WMoN (R3m, rhombohedral) by r2SCAN => DOS within ~0.2 eV of EF 0.506 states/eV per atom, average Fermi velocity 4.147 10⁵ m/s
W2MoSi6 (Fmmm, orthorhombic), neutral W vacancy (V(W)), supercell size: 27 atoms, reference: pure elements by PBEsol (remark: doubtful: it includes the strain energy of another functional's geometry) => defect formation energy 3.63 eV
SnZrGe2Si2N8 (Pm, monoclinic), Al on the Ge site (Al(Ge)) (site 1 of 2), 1/6 substitution by HSE06+D3(BJ) (remark: doubtful: the step to a band edge, which was taken from another method's bands, may not hold here) => calculated largest Eg near the Fermi energy 2.112 eV, calculated gap between the highest occupied and lowest unoccupied levels 0.523 eV
zinc-blende AlP (F-43m), (110) surface, 5.8 Å film by PBE => valence band maximum below the vacuum level 5.45 eV
PdNiSi2 (P21/m, monoclinic) by MACE-MPA-0 (machine-learned potential) => bulk modulus B0 158 GPa
CuBiOTe (P4/nmm, tetragonal), N on the O site (N(O)), with 25% nitrogen by PBEsol => DOS within ~0.4 eV of EF 0.223 states/eV per atom
Si (Ia-3), B substituting for Si, 1 in 32 by PBE => length of lattice vector a 6.589 Å, mean distance between the dopant and its 4 nearest neighbours 2.067 Å, volumetric strain based on volume per atom -2.983 %
GeSi2N4 (P21/m, monoclinic) by HSE06 => calculated minimum direct band gap 5.417 eV
ullmannite-type PdSbS(001) surface, 12.5-Å-thick slab by PBEsol (remark: doubtful: it includes the strain energy of another functional's geometry) => surface energy σ 0.67 J/m²
Ga5AlN6 (P3m1), O substituting for N (site 5 of 6), 1 in 24 by PBEsol => length of lattice vector a 3.175 Å, unit-cell edge length c 15.54 Å, mean distance between the dopant and its 4 nearest neighbours 2.003 Å, volumetric strain based on volume per atom 0.907 %
GaN, (110) film, ~8 Å thick, outermost Ga replaced by B by LDA => E_vac − E_CBM 4.94 eV
TeSe5 (P1, triclinic) by HSE06@PBE => calculated largest Eg near the Fermi energy 1.292 eV, calculated gap between the highest occupied and lowest unoccupied levels 1.292 eV
SnGe7Si2 (Cm), B substituting for Ge (site 4 of 7), 1 in 21 by PBE => DOS within ~0.4 eV of EF 0.101 states/eV per atom
calcite-type GaBO3, neutral Li at an interstitial site (Li(i)), supercell of 40 atoms by PBE => calculated largest Eg near the Fermi energy 3.596 eV, calculated gap between the highest occupied and lowest unoccupied levels 0.000 eV
Hf3C2N(001) surface (I4/mmm, tetragonal), 13.7-Å-thick slab by PET-MAD-S 1.6 (machine-learned potential) => surface energy σ 1.93 J/m²
MgGa3 (P63/mmc), neutral Mg vacancy, 24-atom cell by SCAN (remark: doubtful) => DOS within ~0.4 eV of EF 0.393 states/eV per atom
Pb3Se2Te (C2/c), (010) surface, 13.2 Å film by r2SCAN => E_vac − E_CBM 3.86 eV
InGaAlP3(11-20) surface (P3m1, trigonal), 4.0-Å-thick slab by LDA (remark: doubtful: it includes the strain energy of another functional's geometry) => surface energy σ 0.75 J/m²
GeSb2SeTe3 (R3m, rhombohedral), sheet, layer number N = 1 by rev-vdW-DF2 => mean distance to the closest neighbouring atom 2.925 Å, vertical height h between the lowest and highest atoms 10.88 Å, length of lattice vector a 4.179 Å
beta-Ga2O3(100) surface, 6.1-Å-thick slab by WC (remark: doubtful: it includes the strain energy of another functional's geometry) => surface energy σ 0.61 J/m²
MgSiO3 (R3c), (11-20) surface, 9.7 Å film by r2SCAN => surface energy σ 1.40 J/m²
spinel Cu2GeO4 (I41/amd) by PBEsol => mean atomic volume 11.0 Å3/atom
MnCoSi(001) surface (Pnma, orthorhombic), 6.8-Å-thick slab by PBEsol => DOS within ~0.2 eV of EF 0.875 states/eV per atom, spin polarization near EF -55.65 %, maximum spin magnetic moment on a single atom 3.255 μB
TiTaAl2 (Cmmm, orthorhombic), Zr on the Ta site (Zr(Ta)), 1/9 substitution by PBEsol => DOS within ~0.4 eV of EF 0.640 states/eV per atom